Q: What does optB88-vdW//r2SCAN+rVV10 give for the reaction O-H* + Mo(NMe2)4 → O-Mo(NMe2)3* + HNMe2 (Mo(NMe2)4 = tetrakis(dimethylamido)molybdenum) at a full inhibitor layer of bis(dimethylamino)dimethylsilane (bound by SiMe2(NMe2)2 + H* → SiC4H12N* + C2H7N; 1.8 per nm²) on amorphous Al₂O₃ with 7.2 OH/nm² (1.11 nm² supercell) (remark: not checked against measurements; its electronic state is in doubt; one patch of a glass that a learned potential made; the slab has a lower form)?
A: The adsorbed-product state energy with respect to the isolated reactants is -0.11 eV.

Task: estimate the rev-vdW-DF2 result for the reaction Al(N(CH3)2)3* → Al(N(CH3)2)2* + N(CH3)2* on Al-terminated θ-CuAl2(001) (remark: this method puts whole depositions too far uphill).
Answer: reaction energy E_rxn, non-interacting separate adsorbates 0.05 eV

Task: estimate the rev-vdW-DF2 result for the reaction Ir(MeCp)* → Ir(cyclo[C(CH2)CHCHCHCH])* + H* on Ir(111) (remark: this method puts whole depositions too far uphill).
Answer: reaction energy E_rxn, non-interacting separate adsorbates 0.12 eV

Task: estimate the optB88-vdW//rev-vdW-DF2 result for the reaction Mo(cyclo[C(CHCH3)CHCHCHCHCH])* → Mo* + cyclo[C(CHCH3)CHCHCHCHCH]* on Mo(111) (remark: this method puts whole depositions too far uphill).
Answer: reaction energy E_rxn, non-interacting separate adsorbates 0.25 eV

Task: estimate the RPBE//r2SCAN+rVV10 result for the reaction Ga(C2H5)3(g) → Ga(C2H5)2* + C2H5* (dissociative adsorption; the two halves go to facing atoms of two dimer rows) at whichever two nearby dimer atoms give the lowest path (bare Si and bare Si) on bare Si(001)-2×1 surface (2.36 nm² surface cell) (remark: not checked against measurements; a state with two lone dangling bonds may have a lower, spin-polarized form).
Answer: reaction energy relative to the separated reactants -1.48 eV

Task: estimate the RPBE//rev-vdW-DF2 result for the reaction CH3CH* → CH3* + CH* on Cu(111) (remark: not checked against measurements).
Answer: reaction energy E_rxn, non-interacting separate adsorbates 0.93 eV

Task: estimate the r2SCAN+rVV10//rev-vdW-DF2 result for the reaction Ru(chd)(CO)* → Ru(chd)* + CO* on Al-terminated RuAl(100) (chd: 1,3-cyclohexadiene) (remark: this method puts whole depositions too far uphill).
Answer: reaction energy E_rxn, non-interacting separate adsorbates 1.32 eV

Task: estimate the rev-vdW-DF2//r2SCAN+rVV10 result for the reaction MoCl5 → MoCl4* + Cl* at a full inhibitor layer of trichloro(propyl)silane (bound by Si(nPr)Cl3 → SiC3H7Cl2* + Cl*; 1.7 per nm²), less one molecule per cell, on pristine (100) surface of TiN (1.78 nm² supercell) (remark: not checked against measurements; its electronic state is in doubt).
Answer: adsorbed-product state energy with respect to the isolated reactants -5.01 eV

Q: What does optB88-vdW//rev-vdW-DF2 give for the reaction CH3N(C)CHCN(C)CH3* → CH3N(C)CHC* + CH3NC* on Co(0001) (remark: not checked against measurements)?
A: The reaction energy E_rxn, non-interacting separate adsorbates is -0.20 eV.

Q: What does optB88-vdW//rev-vdW-DF2 give for the formation of C5H5* and SiCl₂* from cyclo[CH(SiCl₂)CHCHCHCH]* on PtSi(011) with Si termination (lattice constants b < a < c) (remark: not checked against measurements)?
A: The reaction energy E_rxn, non-interacting separate adsorbates is 0.71 eV.

Task: estimate the RPBE//rev-vdW-DF2 result for the reaction cyclo[CH(SiH)CHCHCHCH]* → cyclo[CH(Si)CHCHCHCH]* + H* on Si-terminated hexagonal MoSi2(10-11) (remark: not checked against measurements).
Answer: reaction energy E_rxn, non-interacting separate adsorbates -0.50 eV

Q: What does r2SCAN+rVV10//rev-vdW-DF2 give for the reaction CH2OH* → HCHO* + H* on Ni/Si-terminated NiSi(111) (remark: not checked against measurements)?
A: The reaction energy E_rxn, non-interacting separate adsorbates is -1.16 eV.

Q: What does rev-vdW-DF2//r2SCAN+rVV10 give for the reaction O-H* + Ru(tmm)(CO)3 → O-Ru(CO)3(tmm·H)* (Ru(tmm)(CO)3 = tricarbonyl(trimethylenemethane)ruthenium) at a full inhibitor layer of butanal (bound by butanal + H* → C4H9O*; 3.0 per nm²), less one molecule per cell, on hydroxylated monoclinic ZrO2(-111), with 4.5 bridging OH per nm² (1.33 nm² cell) (remark: not checked against measurements)?
A: The adsorbed-product state energy with respect to the isolated reactants is -0.28 eV.

Q: What does rev-vdW-DF2 give for the reaction Zn(hfac)* → Zn* + hfac* on Ru(0001) (hfac: hexafluoroacetylacetonate) (remark: this method puts whole depositions too far uphill)?
A: The reaction energy E_rxn, non-interacting separate adsorbates is -0.14 eV.

Task: estimate the r2SCAN+rVV10 result for the etch step *RhF + *F → RhF2(g) (the Rh is an adatom, and takes F from the terrace) on Rh(111) with 9.1 F per nm² on its terrace (0.99 nm² cell) (remark: not checked against measurements; another form of the site takes a further ligand with no barrier; its electronic state is in doubt; r2SCAN+rVV10's magnetism here may be an artefact).
Answer: reaction energy to the adsorbed product in its lowest form found -1.31 eV

Q: What does r2SCAN+rVV10//rev-vdW-DF2 give for the reaction AlH(CH3)2* + TiI4* → AlH(CH3)2I* + TiI3* on Al-terminated Al3Ti(110) (remark: this method puts whole depositions too far uphill; may include the slab's own magnetism; a bond is so stretched that an adsorbate may be little more than its pieces)?
A: The reaction energy E_rxn, non-interacting separate adsorbates is 0.01 eV.

Task: estimate the RPBE//rev-vdW-DF2 result for the splitting of Co(CH₂CHCH₂)(CO)₃* into Co(CH₂CHCH₂)(CO)₂* and CO* on the CoSi₂(111) surface with silicon as the outermost layer (remark: this method puts whole depositions too far uphill; an adsorbed state has a lower form, perhaps behind a barrier).
Answer: reaction energy E_rxn, non-interacting separate adsorbates -1.01 eV

Q: What does optB88-vdW//rev-vdW-DF2 give for the reaction cyclo[CH2CH2CH2CH2CH2]* → cyclo[CH2CH2CH2CH2CH]* + H* on Si-terminated TaSi2(10-12) (remark: not checked against measurements)?
A: The reaction energy E_rxn, non-interacting separate adsorbates is -0.11 eV.

Q: What does ωB97M-V//r2SCAN+rVV10 give for the reaction Ru(cymene)(chd) → Ru(cymene)* + chd (Ru(cymene)(chd) = (1,3-cyclohexadiene)(p-cymene)ruthenium) on methylated amorphous SiO₂ with 2.8 × 10¹⁴ Si-CH₃/cm² and 1.4 × 10¹⁴ OH/cm² (SiOCH model) (1.45 nm² supercell) (remark: not checked against measurements; one patch of a glass that a learned potential made; the slab may have a lower form)?
A: The reaction energy to the fully separated products, referenced to the separated reactants is 2.71 eV.

Task: estimate the r2SCAN+rVV10//rev-vdW-DF2 result for the reaction Si2H6* → 2 SiH3* on Si-terminated NbSi2(10-12) (remark: not checked against measurements).
Answer: reaction energy E_rxn, non-interacting separate adsorbates -1.08 eV

Task: estimate the PBE0-D3(BJ) on r2SCAN+rVV10 geometries result for the reaction Si-N + NH3 → Si-NH2 + H-N of one molecule with one Si-N bond in Hf₂Si₂O₅N₂ in the amorphous state (single bond of length 1.78 Å chosen for a low saddle-point energy, nearest neighbours 2 O and 2 N for the attacked Si, 1 Si and 3 Hf for the leaving N, angles to the bond at the latter 98°, 112° and 136°) (remark: the same calculation in r2SCAN+rVV10 missed its lab check on reaction energies; a learned potential made the glass; other bonds change too; the search is unsure in glasses with a metal).
Answer: E(product) − E(empty glass) − E(free molecule) -0.57 eV

Task: estimate the r2SCAN+rVV10 result for the reaction O-H* + Hf(NMe2)4 → O-Hf(NMe2)3* + HNMe2 (Hf(NMe2)4 = tetrakis(dimethylamido)hafnium) at a full inhibitor layer of chlorotrimethylsilane (bound by SiMe3Cl + H* → SiC3H9* + HCl; 2.5 per nm²), less one molecule per cell, on amorphous HfO₂ with 6.7 OH/nm² (1.19 nm² supercell) (remark: not checked against measurements; one patch of a glass that a learned potential made).
Answer: adsorbed-product state energy with respect to the isolated reactants -1.73 eV and reaction energy to the fully separated products, referenced to the separated reactants -1.46 eV

Q: What does optB88-vdW//rev-vdW-DF2 give for the reaction Ti(N(CH3)2)2Cl2* → Ti(N(CH3)2)2Cl* + Cl* on Si-terminated C54-TiSi2(111) (remark: this method puts whole depositions too far uphill)?
A: The reaction energy E_rxn, non-interacting separate adsorbates is 0.56 eV.

Task: estimate the RPBE//rev-vdW-DF2 result for W(110): NHNH* → 2 NH* (remark: not checked against measurements).
Answer: reaction energy E_rxn, non-interacting separate adsorbates -2.53 eV

Task: estimate the RPBE//rev-vdW-DF2 result for the reaction MoCpN* → MoN* + (Cp)* on Mo/N-terminated β-Mo2N(001) (remark: this method puts whole depositions too far uphill).
Answer: reaction energy E_rxn, non-interacting separate adsorbates 1.23 eV

Q: What does rev-vdW-DF2 give for SiClN(CH₃)₂* → N(CH₃)₂* + SiCl* on Si-terminated IrSi(011) (lattice parameters b < a < c) (remark: not checked against measurements)?
A: The reaction energy E_rxn, non-interacting separate adsorbates is 0.70 eV.

Q: What does rev-vdW-DF2 give for the reaction Ni(dmap)* + H* → Ni* + Hdmap* on Ni-terminated δ-Ni2Si(100) (axes b < a < c) (Hdmap: 1-dimethylamino-2-propanol, dmap: 1-dimethylamino-2-propoxide) (remark: this method puts whole depositions too far uphill)?
A: The reaction energy E_rxn, non-interacting separate adsorbates is 0.29 eV.

Q: What does RPBE//r2SCAN+rVV10 give for the reaction N-H* + N-AlMeCl* → (N)2AlCl* + CH4 (later ligand exchange; following N-H* + AlMe2Cl → N-AlMeCl* + CH4; the grafted Al is bonded to one N and one NH2 of the surface) on AlN(101̄0) with full NH₂ coverage of the surface Al sites and full H coverage of the surface N sites (one per site) (0.93 nm² surface cell) (remark: not checked against measurements)?
A: The reaction energy to infinitely separated products (best site among those sampled) is -0.22 eV.

Q: What does HSE06-D3(BJ)//r2SCAN+rVV10 give for the reaction O-H* + Hf(NMe2)4 → O-Hf(NMe2)3* + HNMe2 (first ligand exchange) on 4H-SiC(0001), with one OH on each top Si atom (0.98 nm² surface cell) (remark: not checked against measurements; on the hexagonally stacked one of this polytype's two terraces; other bonds change too)?
A: The reaction energy with both reactants and products at infinite separation is -2.42 eV and the reaction energy ΔE, separated reactants → adsorbed products (before desorption) is -1.85 eV.

Q: What does optB88-vdW//rev-vdW-DF2 give for the surface reaction Al(C₂H₅)F₂_ads → Al(C₂H₅)F_ads + F_ads on RhAl(110), Al/Rh termination (remark: this method puts whole depositions too far uphill)?
A: The reaction energy E_rxn, non-interacting separate adsorbates is 0.61 eV.

Task: estimate the r2SCAN+rVV10//rev-vdW-DF2 result for SiH₂F₂_ads → SiHF₂_ads + H_ads on silicon-terminated Mo₃Si(110) (remark: not checked against measurements).
Answer: reaction energy E_rxn, non-interacting separate adsorbates 0.45 eV

Q: What does RPBE//rev-vdW-DF2 give for the surface reaction AlHI_ads → AlH_ads + I_ads on NiAl(110), Al/Ni termination (remark: this method puts whole depositions too far uphill)?
A: The reaction energy E_rxn, non-interacting separate adsorbates is 0.29 eV.